First-principles data

surface step NH3* + Cl* ⟶ NH2* + HCl* on CoSi2(111) terminated by Si / harmonic transition-state theory on r2SCAN+rVV10//rev-vdW-DF2 (remark: the same calculation in rev-vdW-DF2 missed its lab check on barriers; a lower minimum lies just before the saddle) / log10 of the forward rate constant in s⁻¹ (200 °C, per site at unit coverages) 1.0 / log10 of the forward rate constant in s⁻¹ (300 °C, per site at unit coverages) 3.1 / log10 of the forward rate constant in s⁻¹ (400 °C, per site at unit coverages) 4.6
monoclinic HfO2 in P21/c, defect pair of substitutional silicon on the hafnium site and interstitial oxygen, charge 0, at a 4-fold site of O, C1 symmetry, local vibrational mode: the highest of 2, mainly a stretch of O-O / PBEsol at r2SCAN's lattice (remark: its lab check passed, but had no case like this) / harmonic wavenumber 947 cm-1
clean W(110) surface, tricarbonyl(1,3-cyclohexadiene)ruthenium adsorbed, supercell area of 1.13 nm² / optB88-vdW//r2SCAN+rVV10 (remark: not checked against measurements) / molecular adsorption energy (negative if bound) -4.69 eV
GaN(0001) slab with three Cl adatoms per four first-layer Ga atoms, surface N atom (bonded to 4 Ga; 2.8 Å below the surface's top heavy atom; one of 12 alike) / PBEsol ΔSCF on r2SCAN+rVV10 geometries (remark: its lab check passed, but had no case like this; the slab has an unscreened polarization field; the slab's own field lowers the top's lines by roughly 0.2 eV against the substrate's) / core-level N 1s binding-energy shift (relative to the substrate's own line) -0.05 eV